DFT results

MACE-MPA-0 (machine-learned potential) run on AlB2-type VB2 (P6/mmm), (11-20) surface, 7.5 Å film finished: E_surf = 3.4 J/m^2